formula	symmetry	system	functional	result
PbHg3Se2Te2	R3m	fixed PbCd3Se2Te2 cell	DFT-PBE	mean density of states in a window of roughly ±0.2 eV centred on EF 0.376 states/eV per atom
Sn2GeC	P3m1	-	DFT-PBE	mean atomic volume 23.1 Å3/atom